- reaction N2H4* → 2 NH2* on Ru(0001) precovered with 1.3 (EtCp) per nm², lateral cell area: 1.59 nm²: harmonic transition-state theory on optB88-vdW//rev-vdW-DF2 (remark: the same calculation in rev-vdW-DF2 missed its lab check on clean surfaces' barriers; any barrier to entering the layer is left out) log10 of the reaction probability per collision from the gas (300 °C, if the layer doesn't block it) 0.0
- MoOCl4* dissociation to MoOCl3* + Cl* on Cl/Mo(110) with an initial coverage of 5.3 Cl atoms/nm², lateral cell area: 1.12 nm²: harmonic transition-state theory on RPBE//rev-vdW-DF2 (remark: the layer rearranges into a higher form than its reference, and a lower one may exist) log10 of the reaction probability per collision from the gas (300 °C, if the layer doesn't block it) 0.0
- HCl* dissociation into Cl* and H* on CO-covered Rh(111) (CO coverage 7.9 nm⁻²), lateral cell area: 1.01 nm²: harmonic transition-state theory on r2SCAN+rVV10//rev-vdW-DF2 (remark: the same calculation in rev-vdW-DF2 missed its lab check on clean surfaces' barriers; any barrier to entering the layer is left out; the slab's lower magnetic state isn't used) log10 of the reaction probability per collision from the gas (300 °C, if the layer doesn't block it) -0.1